Computed values

| compound | symmetry | system | method | remark | ⁶⁹Ga principal hyperfine coupling constant (smallest in magnitude) [MHz] | intermediate-magnitude principal value of the ⁶⁹Ga hyperfine tensor [MHz] | gallium-69 hyperfine parameter along the principal axis of strongest coupling [MHz] |
|---|---|---|---|---|---|---|---|
| gallium nitride | - | (B_{Ga}–As_{N}) defect complex, charge +1, spin 1/2, about Cs symmetry, nucleus: Ga with 4 N at 1.93 to 2.01 Å, 4.77 Å from the atom with the most spin, mean of 2 alike | DFT-HSE06 | the isotropic part lacks core polarization | 4.42 | 5.01 | 26.5 |
| beta-gallium oxide | No. 12 | point defect Se_{O}, charge +1, spin 1/2, on the O site with 3 Ga at a mean 1.91 Å, about C1 symmetry, nucleus: Ga with 3 O at 1.81 to 1.83 Å and 1 Se at 2.32 Å, 2.32 Å from the atom with the most spin | DFT-HSE06 | this charge is never the stable one; the isotropic part lacks core polarization | -39.0 | -40.5 | -43.9 |
| gallium arsenide | - | point defect Mn_{Ga}, charge 0, spin 2, about C3v symmetry, nucleus: Ga with 4 As at 2.43 to 2.46 Å, 4.04 Å from the atom with the most spin, mean of 6 alike | DFT-HSE06 | the isotropic part lacks core polarization | 17.1 | 17.4 | 19.5 |
| zinc-blende GaP | F-43m | P on Ga's site, charge +1, spin 1/2, about C3v symmetry, nucleus: Ga with 4 P at 2.35 to 2.43 Å, 4.57 Å from the atom with the most spin, mean of 6 alike | DFT-HSE06 | the isotropic part lacks core polarization | -3.68 | -4.18 | -5.35 |
| magnesium oxide | - | (V_{Mg}–Ga_{Mg}) defect complex, charge +2, spin 3/2, about C2v symmetry, nucleus: Ga with 6 O at 1.97 to 2.10 Å, part of the defect, 3.58 Å from the atom with the most spin | DFT-HSE06 | the isotropic part lacks core polarization | -1.42 | -1.88 | -2.06 |
| HZO | No. 7 | (N_{O}–Ga_{Hf}) defect complex, polar orthorhombic phase, Hf and Zr in alternate (001) planes, charge +3, spin 1/2, on the O site with 1 Hf and 2 Zr at a mean 2.11 Å, about C1 symmetry, nucleus: Ga with 4 O at 1.84 to 1.97 Å and 1 N at 1.93 Å, part of the defect, 1.93 Å from the atom with the most spin | DFT-HSE06 | the isotropic part lacks core polarization | 132 | 133 | 176 |